Simulation summary

1. Si4C (R-3m), (11-20) surface, 5.2 Å film: vdW-DF3-opt2 work function φ 4.93 eV
2. MgHf2Zr (P4mm), (110) surface plane, 10.9 Å thick: DFT (r2SCAN) work function φ 3.81 eV
3. GdHg (Pm-3m), (110) surface plane, 7.8 Å thick: DFT (PBEsol) work function φ 3.49 eV
4. V8Mo (I4/mmm), (101) surface, 5.6 Å film: N12 work function φ 3.51 eV